DFT results

Formula & Case & Theory & Remark & Result \\
\hline
amorphous gallium-zinc oxide (1:5 Ga:Zn) & Zn atom (bonded to 3 O; to 4 O without the defect; 2.29 Å from the defect) at an O vacancy (charge +2; the missing O was bonded to 1 Ga and 2 Zn; nearest metals Zn at 2.2 Å, Zn at 2.3 Å, Ga at 2.7 Å, Ga at 3.1 Å and Zn at 3.3 Å) & LAK on r2SCAN geometries & such values missed their lab check; a learned potential made the glass; includes a lasting rearrangement of the glass & ⁶⁷Zn NQCC (C_Q) 54.6 MHz \\
amorphous indium-zinc oxide (1:3 In:Zn) & Zn atom (bonded to 4 O at 1.87 to 2.03 Å), quenched structure 7, no defects & r2SCAN & such values missed their lab check; a learned potential made the glass & ⁶⁷Zn NQCC (C_Q) -22.5 MHz; electric field gradient asymmetry parameter 0.62 \\
amorphous indium-zinc oxide (1:2 In:Zn) & Zn atom (bonded to 4 O; 3.83 Å from the defect) at an O vacancy with two H 4.3 Å away (charge 0; as two H on metals; the missing O was bonded to 4 In; the metals nearest to the vacant site are In at 2.2 Å, In at 2.7 Å, In at 2.7 Å, In at 2.9 Å and Zn at 3.0 Å) & LAK on r2SCAN geometries & such values missed their lab check; a learned potential made the glass; includes a lasting rearrangement of the glass; the sign means little, as η is near 1 & ⁶⁷Zn NQCC (C_Q) 14.2 MHz \\
amorphous Ga-Zn oxide (Ga:Zn = 1:1) & Zn atom (bonded to 4 O; 3.04 Å from the defect) at an O vacancy holding one H (charge -1; as H on metal; the missing O was bonded to 2 Ga and 1 Zn; nearest metals Ga at 1.7 Å, Ga at 2.0 Å, Zn at 2.2 Å, Ga at 3.6 Å and Ga at 3.6 Å) & HSE06 on r2SCAN geometries & such values missed their lab check; a learned potential made the glass; metals trap two of the electrons & ⁶⁷Zn NQCC (C_Q) 30.3 MHz \\
amorphous gallium-zinc oxide (1:2 Ga:Zn) & Zn atom (neighbours O at 1.93, 1.95 and 2.02 Å; H at 1.66 Å; nearest metal Zn at 2.92 Å; 1.66 Å from the defect) at an O vacancy holding one H (charge -1; as H on metal; the missing O was bonded to 1 Ga and 2 Zn; nearest metals Zn at 1.4 Å, Ga at 1.6 Å, Zn at 2.3 Å, Zn at 3.2 Å and Zn at 3.3 Å) & HSE06 on r2SCAN geometries & such values missed their lab check; a learned potential made the glass; metals trap two of the electrons, and in HSE06 such forms are almost never as stable as charge +1 & ⁶⁷Zn NQCC (C_Q) -7.3 MHz; electric field gradient asymmetry parameter 0.84 \\
amorphous 1:1:4 indium-gallium-zinc oxide & Zn atom (bonded to 4 O; 2.94 Å from the defect) at interstitial H (charge -1; as a hydroxyl; nearest metals Zn at 2.3 Å, Zn at 2.7 Å, Zn at 2.7 Å, Ga at 2.8 Å and In at 2.8 Å) & HSE06 on r2SCAN geometries & such values missed their lab check; a learned potential made the glass; metals trap two of the electrons, and in HSE06 such forms are almost never as stable as charge +1; includes a lasting rearrangement of the glass & ⁶⁷Zn NQCC (C_Q) -13.4 MHz \\